{"formula": "ordered Mg0.5Cd0.5S", "sg": "Pna21, orthorhombic", "case": "(010) surface, 4.1 Å film", "xc": "GGA-PBEsol", "theoretical energy band gap [eV]": 2.9}
{"formula": "RuCuGa2", "sg": "P4/mmm, tetragonal", "xc": "GGA-PBEsol", "C13 [GPa]": 129.7, "C33 [GPa]": 257.7, "C44 [GPa]": 81.47, "Voigt-Reuss-Hill Poisson ratio ν_VRH": 0.334, "longitudinal wave speed cL in a polycrystal [km/s]": 5.164, "aggregate shear-wave velocity VS [km/s]": 2.578}
{"formula": "ordered Li0.5Na0.5PbBr2Cl", "sg": "P1, triclinic", "xc": "HSE", "theoretical energy band gap [eV]": 4.0}
{"formula": "Bi2InSb3Te9", "sg": "P3m1", "case": "Ge substituting for Bi (site 1 of 2), 1 in 6", "xc": "DFT-LDA", "remark": "doubtful: it includes the strain energy of another functional's geometry", "energy of substitution [eV]": 0.6}
{"formula": "IrRh2Pt", "sg": "P4/mmm", "case": "(110) surface, 9.6 Å film", "xc": "r2SCAN+SOC", "DOS within ~0.2 eV of EF [states/eV per atom]": 1.327}
{"formula": "SrPdNiZn", "sg": "R3m, rhombohedral", "xc": "GGA-PBEsol", "ΘD (elastic) [K]": 260.9}
{"formula": "IrPt4Ni7", "sg": "P-3m1, trigonal", "case": "Pd-for-Ni substitution (Pd(Ni)) (site 1 of 4), 14.3% Pd", "xc": "PBEsol+DMFT", "largest long-lived d-shell local moment in the paramagnetic state [μ_B]": 0.477, "max. instantaneous d moment [μ_B]": 1.068}
{"formula": "Ti2Co3Pt3", "sg": "R-3m, rhombohedral", "xc": "r²SCAN", "remark": "doubtful", "ρ [g/cm^3]": 13.11, "nearest-neighbor distance averaged over all atoms [Å]": 2.672, "lattice parameter a [Å]": 5.368, "unit cell dimension c [Å]": 13.06, "mean separation ⟨d⟩ between platinum and its 12 closest neighbors [Å]": 2.678}